Computed values

* ZnSn3O4 (space group I4mm), +2% uniaxial strain along [001]: PBE+U+D3(BJ)-ATM hole mass (harmonic mean over directions) 1.155 m_e, energy relative to the unstrained cell 0.644 meV/atom, uniaxial stress, positive in tension 0.570 GPa
* tetragonal Ca₂AlTaO₆ (space group I4/m, tetragonal), 12 GPa: LDA (remark: doubtful) hole mass (harmonic mean over directions) 2.012 m_e
* rhombohedral Ti₂Pt₂GeSi (space group R3m, rhombohedral), +2% (11-20) biaxial strain: PBEsol hole mass (harmonic mean over directions) 0.661 m_e, energy relative to the unstrained cell 11.75 meV/atom, mean in-plane stress, positive in tension 5.377 GPa
* monoclinic Mg₅CdO₆ (space group C2/m, monoclinic): PBEsol (remark: doubtful) hole mass (harmonic mean over directions) 3.003 m_e
* trigonal B₃PAsSb (space group P3m1, trigonal): MS2 hole mass (harmonic mean over directions) 0.273 m_e
* BaAl2HfO6 (space group P4/mmm), at 2.5 GPa: revPBE (remark: doubtful) hole mass (harmonic mean over directions) 1.855 m_e
* trigonal PbSi₄C₅ (space group P3m1, trigonal): RPBE hole mass (harmonic mean over directions) 0.614 m_e
* monoclinic TaVO₅ (space group P2₁/m, monoclinic), under +2.25% shear between [100] and [010]: SCAN hole mass (harmonic mean over directions) 2.575 m_e
* tetragonal Ba₂TiZrO₆ (space group P4/mmm, tetragonal), -2% axial strain in the [100] direction: LAK hole mass (harmonic mean over directions) 1.398 m_e
* tetragonal LuYAl₂O₆ (space group I-42m, tetragonal): PBEsol hole mass (harmonic mean over directions) 1.016 m_e
* orthorhombic HfF₂I₂ (space group Cmmm, orthorhombic), 1 GPa: vdW-DF-C09 hole mass (harmonic mean over directions) 0.645 m_e
* BeSO4 (space group F-43m): r2SCAN (remark: doubtful) hole mass (harmonic mean over directions) 1.745 m_e